DFT results

We ran r2SCAN molecular dynamics on one impact of a neutral 5 eV F atom on free monolayer of h-BN (incident along the normal, on a line that passes 0.71 Å from B at the top and 0.73 Å from N at the top, slab at 0 K) (remark: one trajectory, not a mean) and found that its largest depth attained by F along the inward normal from the uppermost host atom (negative above it) is -1.09 Å, its closest approach d_min of the incident particle to any B atom is 1.22 Å, its closest approach d_min of the incident particle to any N atom is 1.56 Å, its maximum B recoil energy in the slab is 0.82 eV and its maximum N recoil energy in the slab is 2.90 eV.